Computed values

When an In atom (neighbours O at 2.09, 2.09, 2.13, 2.14 and 2.21 Å; nearest metal Ga at 3.04 Å; 5.07 Å from the defect) at an O vacancy (charge +1; the missing O was bonded to 3 In and 1 Zn; nearest metals In at 2.1 Å, Zn at 2.2 Å, In at 2.6 Å, In at 3.1 Å and In at 3.3 Å) in InGaZnO4 (amorphous, quench rate = 3 K/ps) is calculated with LAK on r2SCAN geometries (remark: a learned potential made the glass; it may ionize in a larger cell; this form is never the stable one in HSE06), the l = 0 component of the spin population in the atom's PAW augmentation sphere is 0.009 electrons, the α minus β p-electron population in the atom's PAW sphere is 0.003 electrons and the d component of the site-projected spin magnetisation (PAW sphere) is 0.000 electrons.
When Al randomly substituted for Lu in Al2Lu (#227) (5.9 per 100 lattice sites, or 18% of the Lu sites, atoms at rest, averaged over directions) is calculated with r2SCAN + Kubo-Greenwood on PBEsol geometries (remark: not checked against measurements), the ρ_res is 63.4 μΩ·cm and the residual resistivity per unit defect concentration is 11 μΩ cm per % of sites.